First-principles data

| compound | case | theory | remark | result |
|---|---|---|---|---|
| an Al vacancy near the interface of pseudomorphic Al0.25Ga0.75N on GaN(0001) | 1.6 Å into the Al0.25Ga0.75N from interface 1, the Ga face, (0001), of GaN against Al0.25Ga0.75N, at a site bonded to 4 N | TASK | one site in one model; the defect moves or rebonds away from this site; the same calculation in HSE06 missed its lab check | E(+3/0) − E<sub>V</sub>, with E<sub>V</sub> of GaN 0.15 eV |
| interstitial H near the interface of Si3N4 on the polar faces of GaN | 5.0 Å into the amorphous Si3N4 from interface 1, the Ga face, (0001), of GaN against Si3N4, bonded to 1 N at charge +1, bonded to 1 Si at charge -1 | HISS | one site in one model; its depth differs with its charge; the same calculation in HSE06 missed its lab check | E(+1/-1) − E<sub>V</sub>, with E<sub>V</sub> of GaN 3.51 eV |
| interstitial O near the interface of SiO2 on the polar faces of GaN | 6.2 Å into the amorphous SiO2 from interface 1, the Ga face, (0001), of GaN against SiO2, bonded to 1 O + 1 Si at charge +1, bonded to 1 Ga + 1 Si at charge -2 | DFT (r2SCAN) | one site in one model; one charge is only metastable; its depth differs with its charge; the same calculation in HSE06 missed its lab check | E(+1/0) − E<sub>V</sub>, with E<sub>V</sub> of GaN -0.44 eV |
| substitutional C on the Ga site near the interface of Al<sub>2</sub>O<sub>3</sub> on GaN(0001) | d = 3.3 Å into GaN, interface 1: Ga-polar GaN(0001)/Al<sub>2</sub>O<sub>3</sub> | HISS | one site in one model; a metastable level in HSE06; includes a wider rearrangement of the stack; involves a charge at which the stack's own anions bond to each other; an unsure charge correction; the same calculation in HSE06 missed its lab check | E(+3/+2) − E<sub>V</sub>, with E<sub>V</sub> of GaN 3.01 eV |
| H interstitial near the Al<sub>2</sub>SiO<sub>5</sub>/GaN(0001) interface | z = 2.8 Å into the a-Al<sub>2</sub>SiO<sub>5</sub> from interface 2, GaN N face (000-1) against amorphous Al<sub>2</sub>SiO<sub>5</sub>, coordination 1 O (q = +1) and 1 Al (q = -1) | DFT (r2SCAN) | one site in one model; a metastable level in HSE06; not converged with the cell's size; the same calculation in HSE06 missed its lab check | E(0/-1) − E<sub>V</sub>, with E<sub>V</sub> of GaN 1.06 eV |